DFT results

At the DD-PBE0 on HSE06 geometries level, the complex formed by a zirconium-on-gallium substitution and a zinc-on-gallium substitution in beta-Ga₂O₃ (space group #12) (charge +1, spin 1/2, on the Ga site with 4 O at a mean 1.84 Å and the Ga site with 6 O at a mean 2.00 Å, about C1 symmetry, nucleus: Ga with 4 O at 1.83 to 1.87 Å, 3.19 Å from the atom with the most spin) (remark: the isotropic part lacks core polarization) shows an isotropic hf interaction constant a of ⁶⁹Ga of -28.4 MHz and a ⁶⁹Ga anisotropic hyperfine parameter b (A∥ = a + 2b) of 0.59 MHz.
At the HSE06 hybrid DFT level, Li on Ga's site next to Sn on Ga's site in wurtzite GaN (space group P63mc) (charge 0, spin 1/2, about C1 symmetry, nucleus: Ga with 4 N at 1.93 to 1.95 Å, 1.94 Å from the atom with the most spin) (remark: the isotropic part lacks core polarization) shows an isotropic hf interaction constant a of ⁶⁹Ga of -102 MHz and a ⁶⁹Ga anisotropic hyperfine parameter b (A∥ = a + 2b) of -0.78 MHz.
According to PBEsol on HSE06 geometries, Ir on Ga's site in zinc-blende GaAs (space group F-43m) (charge 0, spin 1, about Cs symmetry, nucleus: Ga with 4 As at 2.45 Å, 4.05 Å from the atom with the most spin, mean of 2 alike) (remark: the ground state is unsure; the isotropic part lacks core polarization) has an isotropic hf interaction constant a of ⁶⁹Ga of 50.3 MHz and a ⁶⁹Ga anisotropic hyperfine parameter b (A∥ = a + 2b) of 3.10 MHz.